{"formula": "a free-standing (111) film of 10 cation layers cut from polar orthorhombic (Pca21) HfO2", "case": "polar axis c, with 1 × (F⁻ added on the positive face and O replaced by F on the negative face) per 45 Å² cell", "xc": "one-shot HSE06 on r2SCAN+rVV10 orbitals and geometries", "remark": "not checked against measurements; the k-mesh can miss a band edge", "bulk-based EA of the positively polarized surface [eV]": 2.63, "E_vac − E_CBM(bulk) at the negative polar face [eV]": 1.64}
{"formula": "freestanding (001)-oriented ZrO₂ thin film 6 cation layers thick, cut from the ferroelectric orthorhombic Pca2_1 phase", "case": "polar axis [001], 1 H₂O added to each side of the 27 Å² surface cell, positive and negative refer to the as-cut polarization", "xc": "one-shot HSE06 on r2SCAN+rVV10 orbitals and geometries", "remark": "not checked against measurements; the film left that phase as it relaxed, and what it became depends on the search; sensitive to the arrangement of H; the k-mesh can miss a band edge", "EA of the positively polarized surface [eV]": 1.90}
{"formula": "freestanding rutile-type TiO₂ (P42/mnm) nanosheet with (110) faces and a thickness of 6 cation layers", "case": "1 Ce (on Ti) per 38 Å² 2×1 cell, clean faces, dopants in the first cation layer", "xc": "one-shot HSE06 on r2SCAN+rVV10 orbitals and geometries", "remark": "not checked against measurements; one-shot gaps come out too wide in this compound; the k-mesh can miss a band edge", "electron affinity Eea of the film face nearer the dopant atoms [eV]": 2.73, "surface electron affinity on the side of the slab furthest from the dopant atoms [eV]": 4.50, "calculated energy band gap (counting any surface states) [eV]": 3.82}
{"formula": "freestanding (011)-oriented Hf₀.₅Zr₀.₅O₂ thin film 8 cation layers thick, cut from the ferroelectric orthorhombic Pca2_1 phase", "case": "Ps along c, interleaved Hf and Zr atomic layers, double-sided HCl adsorption, 1 per side per 37 Å² cell", "xc": "one-shot HSE06 on r2SCAN+rVV10 orbitals and geometries", "remark": "not checked against measurements; it may have no barrier to the lower form; sensitive to the arrangement of H; only metastable; the k-mesh can miss a band edge", "bulk-based EA of the positively polarized surface [eV]": 2.26}
{"formula": "freestanding (010) film of orthorhombic TiO₂ (brookite, space group Pbca) with a thickness of 6 cation layers", "case": "indexing cell 9.2 Å × 5.4 Å × 5.1 Å, HF uptake of 2 per 47 Å² per side", "xc": "one-shot HSE06 on r2SCAN+rVV10 orbitals and geometries", "remark": "not checked against measurements; sensitive to the arrangement of H; one-shot gaps come out too wide in this compound; the k-mesh can miss a band edge", "EEA from the bulk CB edge on the high-vacuum-level side of the film [eV]": 4.72, "electron affinity χ of the lower-E_vac face, referenced to the bulk conduction band minimum [eV]": 4.34}
{"formula": "a free-standing (110) film of 10 cation layers cut from rock salt (Fm-3m) GaN", "case": "2×2 cell, with 5 H2O taken up on each face per 50 Å² cell", "xc": "r2SCAN+rVV10", "remark": "not checked against measurements; sensitive to the arrangement of H; the k-mesh can miss a band edge", "mean electron affinity χ of the two faces, referenced to the bulk conduction band minimum [eV]": 2.38}